Computed values

- Cd₃LiCsO₄ (Cm), neutral missing cadmium atom (v_Cd) (site 3 of 3), periodic cell with 27 atoms: SCAN computed widest gap in the density of states around E_F 1.240 eV, computed electronic gap between occupied and empty levels 0.000 eV